Calculated properties

Ba6NiPd2 in C2/m, #12; r2SCAN+rVV10; mean Bader charge (Ba) 0.78 e; mean Bader charge (Ni) -1.50 e; mean Bader charge (Pd) -1.60 e
MgNi8 in I4/mmm, #139; r2SCAN; reflectance (450 nm) 62 %; reflectance (550 nm) 66 %; reflectance (633 nm) 68 %; reflectance (650 nm) 68 %